First-principles data

Σ7 (321)[-111] symmetric tilt grain boundary in fcc Au, pulled along its normal at 0 K with the lateral lattice held, 44-site bicrystal 5.1 Å across at its narrowest with boundaries 12 Å apart, 450 eV cutoff, strain counted from the clean bicrystal's length by r²SCAN -> distance between the Au-Au neighbours that the load stretches most (at 0% strain) 3.00 Å, radius of the largest void, to the nearest nucleus (at 0% strain) 2.3 Å, radius of the largest void, to the nearest nucleus (at 18% strain) 2.9 Å, largest lateral slip between neighbouring atoms (at 18% strain) 2.0 Å